Simulation summary

CuZn2GaSe4 in R3m, neutral Cu vacancy, 32-atom cell, from the pure elements by r2SCAN => defect formation enthalpy ΔH$_{f}$ 0.56 eV
Cu$_{7}$Ag in Fmmm, gold dopant on a copper site (site 2 of 3), substituted fraction x = 1/28 by MACE-MPA-0 (machine-learned potential) => substitution energy E$_{sub}$ -0.14 eV
ordered Rb$_{0.75}$K$_{0.25}$H in Pm-3m, neutral missing hydrogen atom (next to 6 Rb), 32 atoms per supercell by DD-r2SCANH => computed largest energy gap near the Fermi level 3.079 eV, computed energy gap between occupied and unoccupied states 2.247 eV, total spin moment per cell 1 μB, maximum atom-resolved spin moment 0.017 μB
CuFeHf$_{2}$ in Fm-3m, (1 1 0) surface, thickness t = 8.9 Å by r2SCAN => mean nearest-neighbour (NN) spacing 2.637 Å, extent of the slab's atomic coordinates along the surface normal 6.781 Å, shortest interatomic distance 2.571 Å
chalcopyrite cadmium germanium arsenide by N12-SX => computed largest energy gap near the Fermi level 0.479 eV, computed energy gap between occupied and unoccupied states 0.479 eV; vs observed: band gap 0.53 eV (chalcopyrite, 298 K)
Ga$_{2}$MnMg$_{6}$, (10-10) surface slab, ~14 Å thick, indexed on the ordered crystal's axes, outermost Ga replaced by Sn by r2SCAN => workfunction 3.95 eV
CrTa$_{2}$S$_{6}$ in C2/m by PBEsol+DMFT => largest paramagnetic-state d-shell local moment at long times 2.691 μB, largest instantaneous d-electron local moment 3.027 μB
AgPd$_{2}$RhSc$_{4}$ in R-3m by HISS => density of electronic states g(E) within roughly 0.2 eV on either side of the Fermi level 0.434 states/eV per atom